{"compound": "MgCd2HgTe4", "space_group": "Pm", "system": "at 4 GPa", "method": "GGA-PBEsol", "theoretical energy band gap [eV]": 0.71}
{"compound": "Hf3TiCN3", "space_group": "Pm-3m, No. 221", "method": "PET-OMAD-S (machine-learned potential)", "bulk modulus [GPa]": 247}